Ge(100)-(2×1), with one OH and one H on each dimer, and every OH on the same side of the row, reaction O-H* + MgCp2 → O-Mg(C5H5)* + CpH (first ligand exchange), 1.28 nm² cell
functional: r²SCAN+rVV10
zero-point correction to the activation barrier (from the adsorbed state): -0.10 eV
zero-point correction to the transition-state energy (relative to the separated reactants): -0.10 eV
zero-point correction to the adsorption energy before reaction: 0.00 eV
zero-point correction to the reaction energy (from the separated reactants to the separated products): -0.01 eV